Simulation summary

nonpolar orthorhombic Pbcn Hf0.5Zr0.5O2 co-doped with 6.25% V on the cation sublattice and 3.12% N on the anion sublattice, zero pressure, one Hf15Zr15V2O62N2 SQS / r2SCAN+rVV10 / average AIM (Bader) charge of V: 2.24 e / average AIM (Bader) charge of Hf: 2.73 e / average AIM (Bader) charge of Zr: 2.70 e / average AIM (Bader) charge of O: -1.34 e / average AIM (Bader) charge of N: -1.26 e
vanadium and nitrogen co-doped monoclinic HfO2 (P21/c) with cation-site and anion-site dopant fractions of 3.12% and 1.56% respectively, zero pressure, one Hf31VO63N SQS / r2SCAN+rVV10 / average AIM (Bader) charge of V: 2.17 e / average AIM (Bader) charge of Hf: 2.72 e / average AIM (Bader) charge of O: -1.36 e / average AIM (Bader) charge of N: -1.14 e